Calculated properties

a-Si:H with 10 at.% H (H12Si108 model), reaction Si-H + H2S → Si-SH + H2 of one molecule with one Si-H bond, at one 1.49 Å bond picked as typical, with the attacked Si bonded to 1 H and 3 Si, and the leaving H to 1 Si, with the molecule beside it, before it reacts by r²SCAN+rVV10 (remark: a learned potential made the glass; other bonds change too) → Si···H separation of the attacked centre and the leaving atom 1.51 Å, distance between the attacked Si and the S of the molecule 3.14 Å, distance d(S–H) between the molecule's S and the H being transferred 1.36 Å, H···H separation (leaving atom to transferred atom) 1.48 Å